compound  space group  system  functional  net magnetic moment μ [μ_B/atom]
tetragonal Mn$_2$Cu$_9$Sb  P4/mmm  pressurized to 3 GPa  DFT (LDA)  0.6
tetragonal Fe$_3$Pt$_2$Pd  P4/mmm  ↑↑↓ spin order  DFT (LDA)  0.5
Rh3Co5  Pmm2  -  DFT-PBEsol  1.2
monoclinic UCu$_2$P$_2$O$_{10}$  C2/m  (010)-plane biaxial strain: +2%  DFT (r2SCAN)  0.0